PBE0-D3(BJ)/SMD//B3LYP-D4 run on HF attack on SiH3–OSiH3 (molecular model of hydridosilsesquioxane) in water with cleavage of the Si–O bond, 3 further explicit waters, etchant at 1 mol/L, associative path (remark: this method missed its lab check) finished: ΔG(separated reactants → reactant complex) at 25 °C = 29.7 kJ mol⁻¹, ΔG(INT1, adduct) at 25 °C relative to separated reactants = 51.0 kJ mol⁻¹, G(INT2, adduct) − G(separated reactants) at 25 °C = 27.1 kJ mol⁻¹, G(product complex) − G(separated reactants) at 25 °C = 21.5 kJ mol⁻¹
DLPNO-CCSD(T)/CBS//B3LYP-D4 plus ωB97M-V/SMD solvation run on Si–N bond cleavage by aqueous HF2⁻ in the silicon nitride cluster model Si(OH)2F-NHSiH3, 3 further explicit waters, etchant at 1 mol/L, associative path (remark: this method missed its lab check) finished: ΔG(separated reactants → reactant complex) at 25 °C = 11.8 kJ mol⁻¹, Gibbs free energy difference ΔG at 25 °C of transition state 1 (Si-F formation accompanied by H transfer) with respect to the sum of the isolated reactants = 47.3 kJ mol⁻¹, ΔG(INT1, adduct) at 25 °C relative to separated reactants = 7.2 kJ mol⁻¹, Gibbs energy ΔG at 25 °C of transition state 2 (2 hydrogen transfers) referenced to infinitely separated reactants = 37.7 kJ mol⁻¹, G(INT2, adduct) − G(separated reactants) at 25 °C = -8.1 kJ mol⁻¹, Gibbs energy ΔG of the Si–N bond-breaking transition state TS3 at 25 °C referenced to infinitely separated reactants = -4.5 kJ mol⁻¹
LC-ωPBE-D3(BJ)/SMD//B3LYP-D4 run on F⁻-induced Ti–O bond scission in the TiO2 model cluster Ti(OH)3-OTi(OH)3 in water, 3 further explicit waters, etchant at 1 mol/L, a path on which the metal first binds the new group (remark: this method missed its lab check; includes the metal's uptake of water; the metal may hold too few waters; forms with a further bridge, which can be much lower, were left out) finished: ΔG(separated reactants → reactant complex) at 25 °C = 13.5 kJ mol⁻¹, Gibbs free energy of the first transition state (Ti-F bond formation) relative to the separated reactants at 25 °C = 28.4 kJ mol⁻¹, ΔG of the intermediate vs. separated reactants (bond intact, new ligand other than H2O on the metal, 25 °C) = -7.9 kJ mol⁻¹, ΔG of TS2 vs. separated reactants (Ti–O cleavage, 25 °C) = 33.7 kJ mol⁻¹, G(product complex) − G(separated reactants) at 25 °C = 19.3 kJ mol⁻¹
DLPNO-CCSD(T)/CBS//B3LYP-D4 plus ωB97M-V/SMD solvation run on splitting of the silicon–nitrogen bond of Si(NH2)2-NH in the Si(NH2)2NH(SiH2NH) ring, a molecular model of silicon nitride, on reaction with OH⁻ in water, 3 further explicit waters, etchant at 1 mol/L, associative path (remark: this method missed its lab check) finished: ΔG(separated reactants → reactant complex) at 25 °C = 33.3 kJ mol⁻¹, Gibbs free energy difference ΔG at 25 °C of transition state 1 (Si-O formation accompanied by H transfer) with respect to the sum of the isolated reactants = 60.0 kJ mol⁻¹, ΔGIM relative to the sum of the isolated reactants (adduct intermediate, T = 25 °C) = 9.3 kJ mol⁻¹, Gibbs free energy ΔG at 25 °C of the second transition state, in which the Si–N bond breaks and H is transferred, referenced to infinitely separated reactants = 16.2 kJ mol⁻¹, G(product complex) − G(separated reactants) at 25 °C = -86.2 kJ mol⁻¹
ωB97M-V/C-PCM//B3LYP-D4 run on the aqueous cleavage of the Si-N bond of Si(NH2)3-N(SiH3)2 (a cluster model of silicon nitride) by water (helped by H2SO4), 3 further explicit waters, etchant at 1 mol/L, its parts already together, associative path (remark: this method missed its lab check) finished: ΔG(separated reactants → reactant complex) at 25 °C = -19.3 kJ mol⁻¹, Gibbs free energy of the first transition state (Si-O bond formation) relative to the separated reactants at 25 °C = -12.8 kJ mol⁻¹, ΔG(INT1, adduct) at 25 °C relative to separated reactants = -26.7 kJ mol⁻¹, G(INT2, adduct) − G(separated reactants) at 25 °C = -96.0 kJ mol⁻¹, ΔG(TS3, H transfer) vs. separated reactants at 25 °C = -38.4 kJ mol⁻¹, free energy of adduct intermediate IM3 with respect to the isolated reactants at 25 °C = -38.8 kJ mol⁻¹
DLPNO-CCSD(T)/CBS//B3LYP-D4 plus ωB97M-V/SMD solvation run on reaction Si(OH)3-SiH3 + H2O (Si-Si cleavage, aqueous, Si cluster model), 3 further explicit waters, in pure water, associative path (remark: this method missed its lab check) finished: ΔG(separated reactants → reactant complex) at 25 °C = 13.2 kJ mol⁻¹, Gibbs free energy of the first transition state (Si-O bond formation) relative to the separated reactants at 25 °C = 59.6 kJ mol⁻¹, ΔG(INT1, adduct) at 25 °C relative to separated reactants = 50.5 kJ mol⁻¹, Gibbs energy ΔG of the second TS (silicon–silicon bond cleavage and hydrogen transfer) relative to the separate reactants at 25 °C = 111.8 kJ mol⁻¹, Gibbs free energy of the second intermediate (bond cleaved, new group on the central atom) relative to the separated reactants at 25 °C = 86.1 kJ mol⁻¹, Gibbs free energy of TS3 (3 H transfers) relative to the separated reactants at 25 °C = 85.9 kJ mol⁻¹
LC-ωPBE-D3(BJ)/SMD//B3LYP-D4 run on aqueous reaction of HCl with the In-silicate model cluster [In(OH)3-OSi(OH)3]⁻ to break the In-O bond, 3 further explicit waters, etchant at 1 mol/L, its parts already together, a path on which the metal first binds the new group (remark: this method missed its lab check; includes the metal's uptake of water; the metal may hold too few waters; forms with a further bridge, which can be much lower, were left out) finished: ΔG(separated reactants → reactant complex) at 25 °C = -48.8 kJ mol⁻¹, Gibbs free energy of the first transition state (In-Cl bond formation) relative to the separated reactants at 25 °C = -38.0 kJ mol⁻¹, Gibbs free energy at 25 °C of intermediate Int1 (after the metal binds a new ligand other than water, before bond cleavage) referenced to the infinitely separated reactants = -66.7 kJ mol⁻¹, Gibbs energy ΔG at 25 °C of transition state 2 (2 hydrogen transfers) referenced to infinitely separated reactants = -35.2 kJ mol⁻¹, relative free energy of the bond-intact second intermediate bearing a new non-aqua ligand on the metal (25 °C, sum of isolated reactants set to zero) = -54.2 kJ mol⁻¹, Gibbs energy ΔG of the In–O bond-breaking transition state TS3 at 25 °C referenced to infinitely separated reactants = -48.8 kJ mol⁻¹
r2SCAN-D4/SMD//B3LYP-D4 run on aqueous cleavage of the Si-O bond of Si(CH(CH3)2)(OH)2-OSiH3 (a cluster model of a low-k film or a silane's monolayer) by water, 3 further explicit waters, in pure water, associative path (remark: this method missed its lab check) finished: ΔG(separated reactants → reactant complex) at 25 °C = 5.7 kJ mol⁻¹, ΔGIM relative to the sum of the isolated reactants (adduct intermediate, T = 25 °C) = 97.5 kJ mol⁻¹, G(product complex) − G(separated reactants) at 25 °C = 23.0 kJ mol⁻¹
LC-ωPBE-D3(BJ)/SMD//B3LYP-D4 run on the aqueous cleavage of the Si-C bond of Si(OH)2F-CH3 (a cluster model of a low-k organosilicate) by F⁻, 3 further explicit waters, etchant at 1 mol/L, associative path (remark: this method missed its lab check) finished: ΔG(separated reactants → reactant complex) at 25 °C = 22.5 kJ mol⁻¹, Gibbs free energy of the first transition state (Si-F bond formation) relative to the separated reactants at 25 °C = 47.2 kJ mol⁻¹, ΔGIM relative to the sum of the isolated reactants (adduct intermediate, T = 25 °C) = 31.4 kJ mol⁻¹, ΔG‡ of TS2 for Si–C cleavage with 2 H transfers at 25 °C, measured from the separated reactants = 188.3 kJ mol⁻¹, G(product complex) − G(separated reactants) at 25 °C = -71.4 kJ mol⁻¹
ωB97M-V/SMD//B3LYP-D4 run on breaking of the Ge-H bond by aqueous OH⁻ in germanium modeled as the cluster GeH(GeH3)2-H, no further explicit waters, etchant at 1 mol/L, direct path with no adduct (remark: this method missed its lab check; with so few waters the separated reactants lie too high, so the etchant seems too reactive) finished: ΔG(separated reactants → reactant complex) at 25 °C = 14.4 kJ mol⁻¹, ΔG(INT) relative to isolated reactants (bond cleaved, new group on central atom, T = 25 °C) = 71.3 kJ mol⁻¹, ΔG(separated reactants → TS2) at 25 °C (H transfer) = 74.0 kJ mol⁻¹, G(product complex) − G(separated reactants) at 25 °C = 12.6 kJ mol⁻¹
DLPNO-CCSD(T)/CBS//B3LYP-D4 plus ωB97M-V/SMD solvation run on attack of H3PO4(aq) that breaks the Si–N bond of Si(NH2)2F-NHSiH3 (a cluster representing silicon nitride), 3 further explicit waters, etchant at 1 mol/L, associative path (remark: this method missed its lab check) finished: ΔG(separated reactants → reactant complex) at 25 °C = 13.3 kJ mol⁻¹, Gibbs free energy of the first transition state (Si-O bond formation) relative to the separated reactants at 25 °C = 16.4 kJ mol⁻¹, ΔG(INT1, adduct) at 25 °C relative to separated reactants = -32.2 kJ mol⁻¹, Gibbs energy ΔG at 25 °C of transition state 2 (2 hydrogen transfers) referenced to infinitely separated reactants = -9.1 kJ mol⁻¹, G(INT2, adduct) − G(separated reactants) at 25 °C = -52.8 kJ mol⁻¹, TS3 free energy referenced to the free reactants (Si-O bond making, 25 °C) = -23.7 kJ mol⁻¹
PBE0-D3(BJ)/SMD//B3LYP-D4 run on the aqueous cleavage of the Si-O bond of Si(NH2)2(OH)-OSiH3 (a cluster model of silicon oxynitride) by water, 3 further explicit waters, in pure water, associative path (remark: this method missed its lab check) finished: ΔG(separated reactants → reactant complex) at 25 °C = 5.7 kJ mol⁻¹, free energy of TS1 with respect to the isolated reactants at 25 °C (Si–O formation with 2 H transfers) = 52.6 kJ mol⁻¹, ΔG(INT1, adduct) at 25 °C relative to separated reactants = -12.2 kJ mol⁻¹, ΔG(separated reactants → TS2) at 25 °C (H transfer) = 3.6 kJ mol⁻¹, G(INT2, adduct) − G(separated reactants) at 25 °C = -2.3 kJ mol⁻¹, ΔG(25 °C) for separated reactants → TS3 (H transfer accompanying Si–O formation) = 48.9 kJ mol⁻¹
LC-ωPBE-D3(BJ)/SMD//B3LYP-D4 run on aqueous oxidation of the Si-Si bond of SiH-Si under the dimer of a nine-atom cage cut from Si(100) and capped with H (a cluster model of silicon) by H2O2, 3 further explicit waters, etchant at 1 mol/L, multistep oxidation (remark: this method missed its lab check) finished: ΔG(separated reactants → reactant complex) at 25 °C = 27.6 kJ mol⁻¹, free energy of the intermediate before bond cleavage with respect to the isolated reactants at 25 °C = 104.9 kJ mol⁻¹, ΔG‡ of TS2 measured from the separated reactants at 25 °C (Si–O formation with Si–Si and O–O scission and 2 H transfers) = 156.1 kJ mol⁻¹, G(product complex) − G(separated reactants) at 25 °C = -442.6 kJ mol⁻¹
PBE0-D3(BJ)/SMD//B3LYP-D4 run on Si-Si cleavage step of SiGe etching by aqueous HF (modeled with the SiH2(OH)-Si(SiH3)2GeH3 cluster), 3 further explicit waters, etchant at 1 mol/L, associative path (remark: this method missed its lab check) finished: ΔG(separated reactants → reactant complex) at 25 °C = 17.0 kJ mol⁻¹, free energy of TS1 with respect to the isolated reactants at 25 °C (Si–F formation with 2 H transfers) = 55.3 kJ mol⁻¹, ΔG(INT1, adduct) at 25 °C relative to separated reactants = 49.3 kJ mol⁻¹, ΔG‡ of TS2 (Si–Si scission, 25 °C) measured from the separated reactants = 60.5 kJ mol⁻¹, Gibbs free energy of the second intermediate (bond cleaved, new group on the central atom) relative to the separated reactants at 25 °C = 48.2 kJ mol⁻¹, G(product complex) − G(separated reactants) at 25 °C = -61.5 kJ mol⁻¹
LC-ωPBE-D3(BJ)/SMD//B3LYP-D4 run on aqueous cleavage of the Ga-O bond of Ga(OH)2(H2O)-OIn(OH)2(H2O) (a cluster model of an oxide of In, Ga, Zn or Sn, such as IGZO or ITO) by HF2⁻, 3 further explicit waters, etchant at 1 mol/L, a path on which the metal first binds the new group (remark: this method missed its lab check; includes the metal's uptake of water; the metal may hold too few waters; forms with a further bridge, which can be much lower, were left out) finished: ΔG(separated reactants → reactant complex) at 25 °C = -41.9 kJ mol⁻¹, Gibbs free energy of the first transition state (Ga-F bond formation) relative to the separated reactants at 25 °C = -27.4 kJ mol⁻¹, Gibbs free energy at 25 °C of intermediate Int1 (after the metal binds a new ligand other than water, before bond cleavage) referenced to the infinitely separated reactants = -33.9 kJ mol⁻¹, Gibbs free energy of TS2 (Ga–F bond formation) relative to the separated reactants at 25 °C = -27.8 kJ mol⁻¹, relative free energy of the bond-intact second intermediate bearing a new non-aqua ligand on the metal (25 °C, sum of isolated reactants set to zero) = -41.2 kJ mol⁻¹, G(product complex) − G(separated reactants) at 25 °C = -29.8 kJ mol⁻¹
r2SCAN-D4/SMD//B3LYP-D4 run on attack of NH2O⁻ on Si(OH)3-CH2SiH3 (a cluster representing SiC or SiCO) with Si–C cleavage in water, 3 further explicit waters, etchant at 1 mol/L, associative path (remark: this method missed its lab check) finished: ΔG(separated reactants → reactant complex) at 25 °C = -28.3 kJ mol⁻¹, Gibbs free energy of the first transition state (Si-O bond formation) relative to the separated reactants at 25 °C = 18.7 kJ mol⁻¹, ΔGIM relative to the sum of the isolated reactants (adduct intermediate, T = 25 °C) = 13.8 kJ mol⁻¹, ΔG‡(TS2) with respect to the separated reactants for Si–C scission with H transfer at 25 °C = 98.0 kJ mol⁻¹, G(product complex) − G(separated reactants) at 25 °C = -91.7 kJ mol⁻¹